With rMS-RPBEl, we obtain for Hf<sub>2</sub>ZrS<sub>2</sub>Te<sub>2</sub>Se<sub>2</sub> (#12) (remark: doubtful: it includes the strain energy of another functional's geometry) a ΔE<sub>mix</sub> vs. C2/m Hf<sub>2</sub>ZrS<sub>2</sub>Se<sub>4</sub> and C2/m Hf<sub>2</sub>ZrS<sub>2</sub>Te<sub>4</sub> of 4.600 meV/atom.